Simulation summary

r2SCAN+rVV10 gives the (100) surface of Y2Rh3AuCd2 [P-4m2] a surface energy σ of 1.44 J m⁻².
DFT-r2SCAN predicts that the (210) facet of rock salt chromium nitride [Fm-3m] has a surface energy σ of 2.46 J m⁻².
r2SCAN+rVV10 gives the (111) facet of Bi4CdIn2Sn [I-42m] a surface energy σ of 0.50 J m⁻².
DFT-r2SCAN predicts that the (110) facet of Fe3Pd4Sn4Ti4 [P-43m] has a surface energy σ of 1.45 J m⁻².